Calculated properties

fluorine-containing Σ = 5 (001) twist boundary in face-centred cubic Rh, substitutional at Rh site, 2.77 solute atoms/nm² by r2SCAN meta-GGA (remark: the solute changed the boundary's structure) -> shortest F-Rh distance 2.07 Å, Bader charge of the F solute -0.68 e, expansion normal to the boundary, relative to the clean one -0.05 Å